DFT-PBEsol gives V$_\text{Zr}^{0}$ in ScZrIrAg intermetallic in F$\bar{4}$3m, No. 216 (32-atom cell, chemical potentials of the pure elements) a formation enthalpy of 1.2 eV.